- K2TlSeS (P2_1/m): r2SCAN+rVV10 closest Tl–S contact distance 2.57 Å, closest Tl–Se contact distance 2.81 Å, closest K–S contact distance 3.13 Å
- YAg3F7 (Cm): r2SCAN N_4d(E_F) of Ag in states/(eV·Ag atom) 1.17, N_4d(E_F) of Y in states/(eV·Y atom) 0.024, N_2p(E_F) of F in states/(eV·F atom) 0.21
- YCuGa6 (P4/mmm): r2SCAN Y 4d electron count per atom (filled states) 2.0, E_F-referenced center of mass of the occupied Y 4d partial DOS -2.90 eV, Cu 3d electron count per atom (filled states) 9.7, E_F-referenced center of mass of the occupied Cu 3d partial DOS -4.13 eV, Ga 4s electron count per atom (filled states) 1.0, E_F-referenced center of mass of the occupied Ga 4s partial DOS -7.26 eV
- SrCaMgF6 (P-31c): r2SCAN conduction-band effective mass 0.57 m_e
- Y2Sc3Sb2 (C2/m): r2SCAN+rVV10 Sb 5p electron count per atom (filled states) 3.9, E_F-referenced center of mass of the occupied Sb 5p partial DOS -3.39 eV
- KYGe2O6 (C2/c): r2SCAN shifted to the HSE06 gap n(589 nm) at 15° from c 1.72, n_b(589 nm) 1.75, refractive index at 589 nm in a direction 29° from the a axis 1.75
- Ca3Ag4Al2 (C2/m): r2SCAN ε_1 at 633 nm -12, imaginary relative permittivity (2nk) at 633 nm 17
- K2HgPo (Fm-3m): r2SCAN+rVV10 K 3p electron count per atom (filled states) 6.0, normalized first moment of the occupied K 3p projected density of states about the VBM -13.99 eV, Hg 5d electron count per atom (filled states) 10, normalized first moment of the occupied Hg 5d projected density of states about the VBM -6.36 eV, Po 6p electron count per atom (filled states) 5.3, normalized first moment of the occupied Po 6p projected density of states about the VBM -0.71 eV
- UMnB4 (Pbam): r2SCAN B 2p electron count per atom (filled states) 2.4, E_F-referenced center of mass of the occupied B 2p partial DOS -4.55 eV
- SrGeF4 (P4/nmm): r2SCAN+rVV10 closest Ge–F contact distance 1.86 Å, closest Sr–F contact distance 2.47 Å
- KBi3O4Br2 (Amm2): r2SCAN Pugh's ductility index (B/G) 1.85, longitudinal sound velocity 3.24 km s⁻¹, v_t 1.81 km s⁻¹, average speed of sound 2.02 km s⁻¹, Debye characteristic temperature 219 K, minimum lattice thermal conductivity 0.50 W/(m·K)
- Tl4InSbCl12 (P4/mmm): r2SCAN with spin–orbit coupling valence-band spin-splitting energy 0.00 meV, spin-splitting parameter α of the valence band 0.00 eV Å, spin splitting Δ_CB 0.00 meV, SOC-induced spin-splitting parameter α (conduction band) 0.00 eV Å